Simulation summary

compound & symmetry & system & theory & surface energy σ [J m⁻²] \\
\hline
HfZr4C4 & I4/m & (001) surface & r²SCAN & 1.7 \\